HSE06-D3(BJ)//r²SCAN+rVV10 predicts that the etch step (*Si)2(*SiH)Si(NH2) + HF(g) → (*Si)2SiF(NH2) + *SiH2 (HF breaking the Si-Si dimer bond) on Si(100)-(2×1) surface with one NH2 and one H per dimer (all NH2 on the same side of the dimer row) (computational cell spanning 1.18 nm² in the surface plane) (remark: its k-points omit Γ, so the gap may be too wide) has a calculated pre-reaction bandgap of the thin slab with surface states of 1.96 eV, an energy of the highest occupied state of the initial slab, referenced to vacuum of -4.82 eV, a slab conduction band minimum (CBM) including surface states, relative to vacuum, before reaction of -2.86 eV, a calculated energy gap Eg of the thin slab with its surface states at the transition state of 2.05 eV and a calculated band gap of the thin slab with adsorbed products, including surface states of 2.05 eV.